When the reaction Ru(EtCp)(dmpd) → Ru(dmpd)* + EtCp* (Ru(EtCp)(dmpd) = (2,4-dimethylpentadienyl)(ethylcyclopentadienyl)ruthenium) on bare TiN(100) (1.16 nm² cell) is calculated with rev-vdW-DF2//r2SCAN+rVV10 (remark: not checked against measurements), the reaction energy to the adsorbed products, relative to the separated reactants is -0.53 eV.
When Ru (ruthenium) (space group P63/mmc, #194) (in shear on (10-10) along [-12-10], other stresses relaxed) is calculated with DFT (r2SCAN) (remark: past the first instability in r2SCAN), the interatomic distance of the Ru-Ru neighbours stretched most by the load at 14% strain in shear is 2.922 Å, the interatomic distance of the Ru-Ru neighbours stretched most by the load at 17.5% strain in shear is 2.994 Å, the interatomic distance of the Ru-Ru neighbours stretched most by the load at 19.2% strain in shear is 3.032 Å and the interatomic distance of the Ru-Ru neighbours stretched most by the load at 21% strain in shear is 3.072 Å.
When polar o-phase Hf0.5Zr0.5O2 (Pca2_1) doped with Y on 6.25% of cation sites, with 1.56% of the O sites vacant for charge compensation and a further 1.56% vacant uncompensated (stress-free, one quasi-random Hf15Zr15Y2O62 cell, uniform polarization reversal with the polar and spacer layers swapping roles) is calculated with DFT-LDA (remark: the same calculation in r2SCAN+rVV10 missed its lab check; an electronic state is unsure; real films switch at far lower fields), the intrinsic coercive field for forward switching, from the steepest slope of the energy path is 9.0 MV/cm and the ideal coercive field from the steepest point of the switching energy profile, backward is 11.6 MV/cm.
We ran harmonic transition-state theory on r2SCAN+rVV10//rev-vdW-DF2 on loss of one I from SiIOC(CH3)(CHC(CH3)(O))* to form SiOC(CH3)(CHC(CH3)(O))* and I* on Si-terminated NiSi2(111) (remark: the same calculation in rev-vdW-DF2 missed its lab check on barriers; close to its periodic image, so may depend on the cell's size) and found that its base-10 logarithm of the forward reaction rate constant in s⁻¹ at 200 °C is 9.0, its base-10 logarithm of the forward reaction rate constant in s⁻¹ at 300 °C is 9.6, its base-10 logarithm of the forward reaction rate constant in s⁻¹ at 400 °C is 10.0 and its lg(k_rev/s⁻¹) at 300 °C, site-normalised, unit coverages is 9.4.
When In at the Σ13 (320)[001] STGB in fcc Cu (substituting for Cu 1.7 Å from the boundary plane, one solute atom per 0.69 nm²) is calculated with DFT (r2SCAN) (remark: this method missed its lab check), the dopant or impurity segregation energy, bulk Cu substitutional site as zero (negative if trapped) is -0.49 eV.
We ran ωB97M-V//PBE0-D3(BJ) on the gas-phase reaction IrF5 + NH3 → IrF4(NH2) + HF (remark: not checked against measurements; the reactants first form a complex; the products need a change of spin; the barrier from the reactants' complex may be much higher) and found that its enthalpy of activation at 298 K (one step, relative to separated reactants) is -115.8 kJ mol⁻¹, its one-step free-energy barrier at T = 298 K and p = 1 bar, measured from the isolated reactants is -67 kJ mol⁻¹, its one-step free-energy barrier at T = 500 K and p = 1 bar, measured from the isolated reactants is -34 kJ mol⁻¹ and its one-step free-energy barrier at T = 700 K and p = 1 bar, measured from the isolated reactants is -2 kJ mol⁻¹.
We ran RPBE//PBE0-D3(BJ) on the gas-phase reaction Ru(dmpd)2 → Ru(CH3C(CH2)CHC(CH2)CH2)(dmpd) + H (dmpd: 2,4-dimethylpentadienyl) (remark: not checked against measurements) and found that its molar enthalpy of reaction at 298 K is 354.3 kJ mol⁻¹.
We ran r2SCAN+rVV10 on a full inhibitor layer of aniline (bound by aniline → C6H6N* + H*, opening a bond of the surface) on SiOCH model surface of methylated a-SiO2 (2.8 Si-CH3/nm², 1.4 OH/nm²) (1.45 nm² cell, 4.1 molecules per nm²) (remark: one patch of a glass that a learned potential made; sensitive to the site; the slab may have a lower form; this layer may not form) and found that its average nitrogen–silicon distance for the bonds that attach the adsorbate to the surface is 1.73 Å, its mean Bader charge of the largest adsorbed fragment of a molecule is -0.79 e and its supercell dipole moment change from the uninhibited surface, positive when the positive end points to the vacuum is 0.13 e Å.
When an In atom (in CH3In; bonded to C, and to 2 Ge of the surface) of reacted InMe3 (split into CH3In (on Ge) and 2 × CH3 (on Si)) on (100)-oriented Si0.5Ge0.5 in the 2×1 dimer reconstruction with one chemisorbed H at every dimer atom (coverage 0.82 per nm²) is calculated with r2SCAN ΔSCF on r2SCAN+rVV10 geometries (remark: not checked against measurements; one random arrangement of the alloy; other products may be lower), the core-level shift (CLS) of In 3d5/2 relative to indium coordinated by 3 C in a free trimethylindium molecule is -1.15 eV, the initial-state part of the In 3d5/2 shift (relative to In bonded to 3 C in gaseous InMe3) is 1.34 eV and the final-state (screening) part of the In 3d5/2 shift (relative to In bonded to 3 C in gaseous InMe3) is -2.49 eV.
We ran DFT (PBEsol) on aluminum-site silicon (Si_Al) in L12 scandium trialuminide (remark: not checked against measurements) and found that its relaxation volume is -3.7 Å³, its minimum dE_f/dε over defect orientations for biaxial tensile strain in the (001) plane is 26 meV/%, its biaxial strain coefficient of the defect formation energy ((001) plane, tensile positive), highest value over all orientations is 46 meV/%, its dE_f/dε for uniaxial stress ∥ [100] (ε > 0 in tension, min. over orientations) is 2 meV/% and its strain derivative of the defect formation energy for uniaxial stress along [100] (tensile strain positive), maximum over defect orientations is 19 meV/%.
We ran DD-r2SCAN on an arsenic vacancy (V_As) in GaAs (gallium arsenide) (net spin 0 μB at charge +3 and 1 μB at charge +2) (remark: one charge is never the lowest (negative U); such values missed their lab check) and found that its energy released on relaxing charge state +3 from the equilibrium geometry of charge state +2 to its own is 0.42 eV, its Huang–Rhys factor S for relaxation in charge state +3 from the geometry of charge state +2 is 33, its energy of the effective phonon mode at charge +3, 1D configuration coordinate for the +3/+2 transition is 12 meV, its energy released on relaxing charge state +2 from the equilibrium geometry of charge state +3 to its own is 0.33 eV, its Huang–Rhys factor S for relaxation in charge state +2 from the geometry of charge state +3 is 28 and its energy of the effective phonon mode at charge +2, 1D configuration coordinate for the +3/+2 transition is 11 meV.
When the 8-cation-layer α-Ga2O3(01-12) slab (corundum, R-3c) in vacuum (indexed on a 5.0 × 5.0 × 13.4 Å cell, with 3 H2O taken up on each face per 27 Å² cell) is calculated with one-shot HSE06 on r2SCAN+rVV10 orbitals and geometries (remark: the same calculation in r2SCAN+rVV10 missed its lab check), the surface energy γ (mean of both faces, relative to the crystal and free H2O at 0 K) is -0.43 J/m² and the binding energy per adsorbed H2O relative to the pristine film (negative for favorable binding) is -1.008 eV.